r²SCAN+rVV10 gives the AlInAs₂(112) [zincblende (110)]/rhombohedral molybdenum disulfide (0001) interface a separation work of 0.25 J m-2, a shortest interatomic distance across the interface of 3.18 Å and a dipole potential step across the interface of -0.11 eV.